First-principles data

Al3Co2Sr (P6/mmm) was studied in PBEsol (remark: doubtful), where its electronic DOS in a window of about ±0.2 eV centered on the Fermi energy equals 0.693 states/eV per atom.
Within SCAN+rVV10, Ca2HfZrSbP3 (Pm) (at 1 GPa) is found to have a cell volume per atom of 22.2 Å3/atom.
Within rVV10, BiSbTe2Cl2 (Pm) is found to have a cell volume per atom of 32.6 Å3/atom.
ScZn3AlO6 (R3m) was studied in HSE06, where its computed smallest direct gap equals 3.901 eV.